orthorhombic O4SnW | r2SCAN | share of Sn s in the conduction edge: 0.00 %
monoclinic AlRb6Sb3 (space group P21/m, no. 11) | r2SCAN | magnetic moment: 0.00 μB/atom